{"formula": "PdPt6Ti", "sg": "P4/mmm", "xc": "DFT-PBEsol", "density of states within about 0.2 eV of the Fermi level [states/eV per atom]": 0.912, "shear modulus (Hill average) [GPa]": 102.7, "Young's modulus (Hill average) [GPa]": 273.0, "elastic constant C11 [GPa]": 418.3, "elastic constant C12 [GPa]": 163.8, "elastic constant C13 [GPa]": 218.4}
{"formula": "CuMo3", "sg": "Cmmm", "xc": "DFT-PBEsol", "density of states within about 0.2 eV of the Fermi level [states/eV per atom]": 0.595, "mean Fermi velocity [10⁵ m/s]": 6.121, "Drude plasma energy (mean over directions) [eV]": 6.878, "resistivity times mean free path, ρλ (mean over directions) [10⁻¹⁶ Ω m²]": 7.488}
{"formula": "YCo2P2", "sg": "I4/mmm", "xc": "DFT-r2SCAN", "density of states within about 0.2 eV of the Fermi level [states/eV per atom]": 0.314, "spin polarisation near the Fermi level [%]": 5.10, "largest spin moment on one atom [μB]": 0.855}
{"formula": "TiTaC2", "sg": "P4/mmm", "xc": "r2SCAN+D3(BJ)-ATM", "density of states within about 0.2 eV of the Fermi level [states/eV per atom]": 0.280, "mean Fermi velocity [10⁵ m/s]": 7.296, "Drude plasma energy (mean over directions) [eV]": 6.422, "Drude plasma energy (in the basal plane) [eV]": 6.421, "Drude plasma energy (along c) [eV]": 6.422, "resistivity times mean free path, ρλ (mean over directions) [10⁻¹⁶ Ω m²]": 9.472}
{"formula": "MnCrV4", "sg": "P4/mmm", "xc": "DFT-r2SCAN", "density of states within about 0.2 eV of the Fermi level [states/eV per atom]": 0.833}
{"formula": "Ru2LaSiAs", "sg": "I4mm", "case": "pressurized to 4 GPa", "xc": "DFT-r2SCAN", "density of states within about 0.2 eV of the Fermi level [states/eV per atom]": 0.414}
{"formula": "CdYSn2", "sg": "P4/mmm", "xc": "DFT-HSE06", "density of states within about 0.2 eV of the Fermi level [states/eV per atom]": 0.408, "mean Fermi velocity [10⁵ m/s]": 7.293, "shear modulus (Hill average) [GPa]": 21.92, "Young's modulus (Hill average) [GPa]": 58.88, "elastic constant C11 [GPa]": 80.20, "elastic constant C12 [GPa]": 59.00}
{"formula": "In2CoSc3", "sg": "P4/mmm", "case": "(110) plane strained biaxially by +2.4%", "xc": "PBEsol+SOC", "density of states within about 0.2 eV of the Fermi level [states/eV per atom]": 0.578, "largest spin moment on one atom [μB]": 0.808, "largest orbital moment on one atom, in size [μB]": 0.038}
{"formula": "W2B3", "sg": "Imm2", "xc": "DFT-HSE06", "density of states within about 0.2 eV of the Fermi level [states/eV per atom]": 0.213, "shear modulus (Hill average) [GPa]": 254.9, "Young's modulus (Hill average) [GPa]": 616.6, "Poisson's ratio (Hill average)": 0.209, "longitudinal speed of sound in a polycrystal [km/s]": 7.083, "transverse speed of sound in a polycrystal [km/s]": 4.295}
{"formula": "Ir2WTi3", "sg": "P4/mmm", "xc": "DFT-PBEsol", "density of states within about 0.2 eV of the Fermi level [states/eV per atom]": 0.701, "Drude plasma energy (mean over directions) [eV]": 3.915, "Drude plasma energy (in the basal plane) [eV]": 4.254, "Drude plasma energy (along c) [eV]": 3.128, "resistivity times mean free path, ρλ (mean over directions) [10⁻¹⁶ Ω m²]": 12.95, "resistivity times mean free path, ρλ (in the basal plane) [10⁻¹⁶ Ω m²]": 10.65}
{"formula": "InBPAs", "sg": "Pmm2", "xc": "TASK", "density of states within about 0.2 eV of the Fermi level [states/eV per atom]": 0.185}
{"formula": "MoNbB2", "sg": "Pmc21", "xc": "SG4", "density of states within about 0.2 eV of the Fermi level [states/eV per atom]": 0.414}